Simulation summary

According to r²SCAN ΔSCF on r²SCAN+rVV10 geometries, a surface Hf atom (bonded to 6 O; 0.9 Å below the adsorbate-free surface's top heavy atom) beside intact adsorbed SiF4 on clean monoclinic HfO2(001) surface (surface concentration Γ = 0.95 nm⁻²) (remark: its lab check passed, but had no case like this; the surface is metastable, as it has a lower form; its calibration, in a metal, may not carry over; at best metastable, as a reacted form is lower; a bond of the surface opens; less sure for a transition metal in a compound) has an E_B(Hf 4f7/2) (adsorbate-free surface E_vac = 0, calibrated to one experimental line) of 22.24 eV.